With r²SCAN+rVV10, we obtain for a free-standing (100) film of 2 cation layers cut from α-PbO2-type (Pbcn) SnO2 (indexed on a 4.7 × 5.7 × 5.2 Å cell, bare) (remark: not checked against measurements) a mean bond length in cation layer 1 (counted from the surface, mean of both faces) of 2.013 Å.
With rev-vdW-DF2, we obtain for the reaction Ni(CH2CHCH2)(Cp)* → Ni(CH2CCH2)(Cp)* + H* on Ni-terminated δ-Ni2Si(100) (axes b < a < c) precovered with 1.9 CH2CHCH2 per nm² (1.05 nm² cell) (remark: the layer rearranges into a higher form than its reference, and a lower one may exist; close to its periodic image, so may depend on the cell's size; DFT didn't follow the whole path) a C-H distance in the transition state (breaking bond) of 1.80 Å, a magnitude of the transition state's imaginary frequency (rigid slab) of 520 cm-1, a net Bader charge on the adsorbate in the transition state of -0.72 e and a zero-point correction to the forward barrier of -0.20 eV.
With LC-ωPBE-D3(BJ)/SMD//B3LYP-D4, we obtain for Al–N bond scission in Al(NH2)2(NH3)-NHAl(NH2)2(NH3), a molecular model of AlN, via acidic hydrolysis with H3O⁺ in water (3 further explicit waters, etchant at 1 mol/L, hydrolysis) (remark: this method missed its lab check; the metal has fewer neighbors than in many solids, so may react far more easily than its film; the metal may hold too few waters; ωB97M-V's barriers on metals are below measured ones; forms with a further bridge, which can be much lower, were left out) a Gibbs energy barrier at 25 °C (largest rise from the reactants or any minimum reached first) of 57.4 kJ/mol and a log10 of the Eyring rate per bond in s⁻¹ (25 °C, 1 mol/L of etchant) of 2.7.
With r²SCAN+rVV10, we obtain for layered hexagonal ZnS doped with 16.7 cat% Mg, held flat (stress-free, one quasi-random Zn40Mg8S48 cell) (remark: not checked against measurements) an energy relative to the wurtzite phase of 300.0 meV per formula unit.